Computed values

a 3-atom Pt cluster on bare TiN(111), ending in Ti, lowest form found, unreacted with the surface / PBEsol (remark: the same calculation in r2SCAN+rVV10 missed its lab check; includes a change of the slab's own moment; the slab's magnetism may be an artefact) / average adatom–adatom binding energy per atom of the cluster, isolated-adatom reference (positive = attractive): 0.10 eV / dissociation energy for loss of one atom as an isolated adatom: 0.22 eV / E$_{f}$/atom, referenced to the bulk metal: -1.08 eV
a 3-atom Ni cluster on bare ZrN(100), lowest form found, unreacted with the surface / RPBE (remark: the same calculation in r2SCAN+rVV10 missed its lab check) / average adatom–adatom binding energy per atom of the cluster, isolated-adatom reference (positive = attractive): 0.43 eV / dissociation energy for loss of one atom as an isolated adatom: 0.50 eV / E$_{f}$/atom, referenced to the bulk metal: 0.96 eV / binding energy per atom relative to free atoms (positive = bound): 3.17 eV
a 2-atom W cluster on Cu(100), lowest form found, unreacted with the surface / RPBE (remark: the same calculation in r2SCAN+rVV10 missed its lab check) / average adatom–adatom binding energy per atom of the cluster, isolated-adatom reference (positive = attractive): 1.60 eV / dissociation energy for loss of one atom as an isolated adatom: 3.20 eV / E$_{f}$/atom, referenced to the bulk metal: 3.08 eV / binding energy per atom relative to free atoms (positive = bound): 4.58 eV
molybdenum cluster containing 3 atoms, supported on aluminum(111), most stable cluster geometry obtained, surface reaction not included / PBEsol (remark: the same calculation in r2SCAN+rVV10 missed its lab check; rests on an intact structure that is metastable against reacting with the surface) / average adatom–adatom binding energy per atom of the cluster, isolated-adatom reference (positive = attractive): 1.40 eV / dissociation energy for loss of one atom as an isolated adatom: 2.13 eV / E$_{f}$/atom, referenced to the bulk metal: 2.07 eV / binding energy per atom relative to free atoms (positive = bound): 5.05 eV
Al 5-mer on Si(111) with a complete CH$_{3}$ termination of one CH$_{3}$ on every top Si atom, most stable cluster geometry obtained, surface reaction not included / r²SCAN+rVV10 (remark: this method missed its lab check; may include a change of the surface itself) / average adatom–adatom binding energy per atom of the cluster, isolated-adatom reference (positive = attractive): 1.72 eV / dissociation energy for loss of one atom as an isolated adatom: 2.63 eV / E$_{f}$/atom, referenced to the bulk metal: 1.79 eV / binding energy per atom relative to free atoms (positive = bound): 1.95 eV / E_3 + E_2 − E$_{N}$ (adsorbed clusters, N the total number of atoms): 3.24 eV
Ta_3 on clean α-Al$_{2}$O$_{3}$(0001), most stable cluster geometry obtained, surface reaction not included / rev-vdW-DF2 (remark: the same calculation in r2SCAN+rVV10 missed its lab check) / average adatom–adatom binding energy per atom of the cluster, isolated-adatom reference (positive = attractive): 1.71 eV / dissociation energy for loss of one atom as an isolated adatom: 3.14 eV / E$_{f}$/atom, referenced to the bulk metal: 2.80 eV / binding energy per atom relative to free atoms (positive = bound): 5.45 eV
Pd cluster (n = 3) deposited on α-cristobalite SiO$_{2}$(101) with 4.9 Q³ (single) silanols per nm², most stable cluster geometry obtained, surface reaction not included / PBEsol (remark: the same calculation in r2SCAN+rVV10 missed its lab check; rests on an intact structure that is metastable against reacting with the surface; a cluster changed between flat and heaped in this method; the flat form isn't level) / average adatom–adatom binding energy per atom of the cluster, isolated-adatom reference (positive = attractive): 0.38 eV / dissociation energy for loss of one atom as an isolated adatom: 0.75 eV / E$_{f}$/atom, referenced to the bulk metal: 2.47 eV / binding energy per atom relative to free atoms (positive = bound): 1.98 eV
Mo_4 on clean α-MoO$_{3}$(010), most stable cluster geometry obtained, surface reaction not included / HSE06+D3(BJ)//r²SCAN+rVV10 (remark: the same calculation in r2SCAN+rVV10 missed its lab check; an atom lies within the surface; a larger cell may hold a lower, longer shape; the program warned about an electronic state) / average adatom–adatom binding energy per atom of the cluster, isolated-adatom reference (positive = attractive): 0.20 eV / binding energy per atom relative to free atoms (positive = bound): 4.86 eV / E_2 + E_2 − E$_{N}$ (adsorbed clusters, N the total number of atoms): 0.03 eV
Al3 cluster adsorbed on clean GaAs(110), most stable cluster geometry obtained, surface reaction not included / r²SCAN+rVV10 (remark: this method missed its lab check; the flat form isn't level) / average adatom–adatom binding energy per atom of the cluster, isolated-adatom reference (positive = attractive): 0.47 eV / dissociation energy for loss of one atom as an isolated adatom: 0.85 eV / E$_{f}$/atom, referenced to the bulk metal: 0.96 eV / binding energy per atom relative to free atoms (positive = bound): 2.78 eV
Bi_2 cluster supported on a MoS$_{2}$ monolayer, most stable cluster geometry obtained, surface reaction not included / HSE06+D3(BJ)//r²SCAN+rVV10 (remark: the same calculation in r2SCAN+rVV10 missed its lab check) / average adatom–adatom binding energy per atom of the cluster, isolated-adatom reference (positive = attractive): 1.04 eV / dissociation energy for loss of one atom as an isolated adatom: 2.08 eV / binding energy per atom relative to free atoms (positive = bound): 1.59 eV
Sn_4 cluster supported on a WSe$_{2}$ monolayer, most stable cluster geometry obtained, surface reaction not included / HSE06+D3(BJ)//r²SCAN+rVV10 (remark: the same calculation in r2SCAN+rVV10 missed its lab check; the flat form isn't level) / average adatom–adatom binding energy per atom of the cluster, isolated-adatom reference (positive = attractive): 1.46 eV / binding energy per atom relative to free atoms (positive = bound): 2.67 eV / E_2 + E_2 − E$_{N}$ (adsorbed clusters, N the total number of atoms): 2.44 eV
supported Ir_6 cluster on bare m-HfO$_{2}$($\bar{1}$11), most stable cluster geometry obtained, surface reaction not included / HSE06+D3(BJ)//r²SCAN+rVV10 (remark: the same calculation in r2SCAN+rVV10 missed its lab check; rests on an intact structure that is metastable against reacting with the surface) / average adatom–adatom binding energy per atom of the cluster, isolated-adatom reference (positive = attractive): 1.96 eV / binding energy per atom relative to free atoms (positive = bound): 4.69 eV / E_4 + E_2 − E$_{N}$ (adsorbed clusters, N the total number of atoms): 2.32 eV
a 3-atom Sn cluster on Ru(0001), with a quarter layer of O in hcp hollows (2×2), lowest form found, unreacted with the surface / PBEsol (remark: the same calculation in r2SCAN+rVV10 missed its lab check) / average adatom–adatom binding energy per atom of the cluster, isolated-adatom reference (positive = attractive): 0.13 eV / dissociation energy for loss of one atom as an isolated adatom: 0.40 eV
a 3-atom Ag cluster on Ag(111), lowest form found, unreacted with the surface / PBEsol (remark: the same calculation in r2SCAN+rVV10 missed its lab check) / average adatom–adatom binding energy per atom of the cluster, isolated-adatom reference (positive = attractive): 0.15 eV / dissociation energy for loss of one atom as an isolated adatom: 0.30 eV / E$_{f}$/atom, referenced to the bulk metal: 0.60 eV / binding energy per atom relative to free atoms (positive = bound): 2.49 eV
a 5-atom Ni cluster on Rh(111), lowest form found, unreacted with the surface / r²SCAN+rVV10 (remark: this method missed its lab check; the slab's magnetism may be an artefact) / average adatom–adatom binding energy per atom of the cluster, isolated-adatom reference (positive = attractive): 0.47 eV / dissociation energy for loss of one atom as an isolated adatom: 0.82 eV / E$_{f}$/atom, referenced to the bulk metal: 0.61 eV / binding energy per atom relative to free atoms (positive = bound): 4.24 eV / E_3 + E_2 − E$_{N}$ (adsorbed clusters, N the total number of atoms): 1.00 eV
a 6-atom Pt cluster on bare tetragonal W2N(001), of the β-Mo2N type, lowest form found, unreacted with the surface / RPBE (remark: the same calculation in r2SCAN+rVV10 missed its lab check; rests on an intact structure that is metastable against reacting with the surface; a cluster reacted with the surface in this method; the surface is metastable, as it has a lower form) / average adatom–adatom binding energy per atom of the cluster, isolated-adatom reference (positive = attractive): -0.14 eV / dissociation energy for loss of one atom as an isolated adatom: -0.01 eV / E$_{f}$/atom, referenced to the bulk metal: -0.58 eV / binding energy per atom relative to free atoms (positive = bound): 5.41 eV / E_3 + E_3 − E$_{N}$ (adsorbed clusters, N the total number of atoms): 1.28 eV
a 2-atom Al cluster on Co(0001), lowest form found, unreacted with the surface / r²SCAN+rVV10 (remark: this method missed its lab check) / average adatom–adatom binding energy per atom of the cluster, isolated-adatom reference (positive = attractive): 0.01 eV / dissociation energy for loss of one atom as an isolated adatom: 0.03 eV / E$_{f}$/atom, referenced to the bulk metal: -0.20 eV / binding energy per atom relative to free atoms (positive = bound): 3.93 eV
2-atom Ti cluster on θ-TaN(0001) with a full layer of NH in the sites of the next N, best structure found, including reacted configurations / PBEsol (remark: the same calculation in r2SCAN+rVV10 missed its lab check; it reacts with the surface, and a lower structure may well be missing; an idealized termination) / average adatom–adatom binding energy per atom of the cluster, isolated-adatom reference (positive = attractive): -0.13 eV / E$_{f}$/atom, referenced to the bulk metal: -1.20 eV / binding energy per atom relative to free atoms (positive = bound): 7.02 eV
Ti_4 on clean β-Mo$_{2}$N(001), most stable cluster geometry obtained, surface reaction not included / RPBE (remark: the same calculation in r2SCAN+rVV10 missed its lab check; rests on an intact structure that is metastable against reacting with the surface) / average adatom–adatom binding energy per atom of the cluster, isolated-adatom reference (positive = attractive): 0.65 eV / dissociation energy for loss of one atom as an isolated adatom: 1.21 eV / E$_{f}$/atom, referenced to the bulk metal: 0.32 eV / binding energy per atom relative to free atoms (positive = bound): 4.50 eV / E_2 + E_2 − E$_{N}$ (adsorbed clusters, N the total number of atoms): 1.55 eV
Ir_3 cluster supported on a WS$_{2}$ monolayer, most stable cluster geometry obtained, surface reaction not included / PBEsol (remark: the same calculation in r2SCAN+rVV10 missed its lab check) / average adatom–adatom binding energy per atom of the cluster, isolated-adatom reference (positive = attractive): 1.08 eV / E$_{f}$/atom, referenced to the bulk metal: 3.55 eV / binding energy per atom relative to free atoms (positive = bound): 4.82 eV
a 5-atom Pd cluster on Ta(110), lowest form found, unreacted with the surface / RPBE (remark: the same calculation in r2SCAN+rVV10 missed its lab check) / average adatom–adatom binding energy per atom of the cluster, isolated-adatom reference (positive = attractive): -0.01 eV / dissociation energy for loss of one atom as an isolated adatom: 0.01 eV / binding energy per atom relative to free atoms (positive = bound): 4.36 eV / E_3 + E_2 − E$_{N}$ (adsorbed clusters, N the total number of atoms): 0.07 eV
supported Mo_3 on the bare CoSi$_{2}$(111) surface terminated by the Si-Co-Si trilayer, most stable cluster geometry obtained, surface reaction not included / RPBE (remark: the same calculation in r2SCAN+rVV10 missed its lab check; a much lower form may have been missed; rests on an intact structure that is metastable against reacting with the surface) / average adatom–adatom binding energy per atom of the cluster, isolated-adatom reference (positive = attractive): -1.01 eV / dissociation energy for loss of one atom as an isolated adatom: -1.31 eV / E$_{f}$/atom, referenced to the bulk metal: 1.17 eV / binding energy per atom relative to free atoms (positive = bound): 4.48 eV
supported Cu_5 cluster on bare m-ZrO$_{2}$($\bar{1}$11), most stable cluster geometry obtained, surface reaction not included / rev-vdW-DF2 (remark: the same calculation in r2SCAN+rVV10 missed its lab check) / average adatom–adatom binding energy per atom of the cluster, isolated-adatom reference (positive = attractive): 1.14 eV / dissociation energy for loss of one atom as an isolated adatom: 1.27 eV / E$_{f}$/atom, referenced to the bulk metal: 1.21 eV / binding energy per atom relative to free atoms (positive = bound): 2.39 eV / E_3 + E_2 − E$_{N}$ (adsorbed clusters, N the total number of atoms): 1.25 eV
titanium cluster containing 5 atoms, supported on iridium(111), most stable cluster geometry obtained, surface reaction not included / PBEsol (remark: the same calculation in r2SCAN+rVV10 missed its lab check) / average adatom–adatom binding energy per atom of the cluster, isolated-adatom reference (positive = attractive): -0.51 eV / dissociation energy for loss of one atom as an isolated adatom: -0.93 eV / E$_{f}$/atom, referenced to the bulk metal: -0.85 eV / binding energy per atom relative to free atoms (positive = bound): 6.68 eV / E_3 + E_2 − E$_{N}$ (adsorbed clusters, N the total number of atoms): -1.18 eV